Simulation summary

According to r2SCAN+SOC, Cu2PtNiSr4P4 in Imm2 (under biaxial strain of +1% in the (001) plane) has a calculated energy band gap of 0.00 eV. At the HSE06 level, L12 titanium trialuminide in Pm-3m (uniaxial strain ∥ [110]: +1%, transverse dimensions constant) (remark: without LO-TO splitting) shows a maximum zone-center phonon frequency (no LO-TO splitting) of 350 cm⁻¹. At the r2SCAN+D3(BJ)-ATM level, TaNa3Se4 in I-42m shows a static dielectric constant of 5.9. At the GGA-PBEsol level, CGe2Si5 in P3m1 (+1.5% shear deformation between [11-20] and [1-100]) (remark: without LO-TO splitting) shows a maximum zone-center phonon frequency (no LO-TO splitting) of 626 cm⁻¹. At the PBEsol on HSE06 bands + spin-orbit coupling level, magnesium boron nitride (Mg3BN3) in P4/mmm (-1% [001] uniaxial strain) shows a mean mobility of electrons over crystal directions at 300 K of 177.8 cm²/(V s), a μ_e along the stress axis at 300 K of 102.4 cm²/(V s) and an electron mobility μ_e at 300 K averaged over directions normal to the stress axis of 215.5 cm²/(V s). According to PET-OMAD-S (machine-learned potential), Mo2CSi in P63/mmc (remark: without LO-TO splitting) has a maximum zone-center phonon frequency (no LO-TO splitting) of 610 cm⁻¹. At the GGA-PBEsol level, In4IrPdLa2 in Amm2 shows a bulk modulus of 88 GPa. According to vdW-DF-cx, RbNaPdC2 in P3m1 has a ΔH_f of 0.12 eV per atom. At the rVV10 level, CuCl3 in C2/m (remark: not the ground state) shows a softest optical mode frequency at q = 0 (negative if unstable) of 91.84 cm⁻¹. According to r²SCAN, Li3Cs2At5 in C2/m (under biaxial strain of +2.4% in the (100) plane) (remark: without LO-TO splitting) has a maximum zone-center phonon frequency (no LO-TO splitting) of 276 cm⁻¹. At the BEEF-vdW level, In4ZnN4S in R3m (under biaxial strain of +2% in the (0001) plane) (remark: without LO-TO splitting) shows a maximum zone-center phonon frequency (no LO-TO splitting) of 544 cm⁻¹. At the MS2 level, Al3GaC2O2 in Fmm2 shows a calculated energy band gap of 1.17 eV.